{"formula": "MnCuRbSe₂", "sg": "I4̄m2", "xc": "the RPA on the spins' coupling (on r²SCAN+U's orbitals)", "energy of antiparallel relative to parallel spins in the random phase approximation [meV per magnetic atom]": -75, "RPA cation–anion–cation exchange constant [meV]": -18.9}
{"formula": "CoBaO₂", "sg": "P3₁21", "xc": "the RPA on the spins' coupling (on r²SCAN+U's orbitals)", "energy of antiparallel relative to parallel spins in the random phase approximation [meV per magnetic atom]": -75, "RPA cation–anion–cation exchange constant [meV]": -18.9}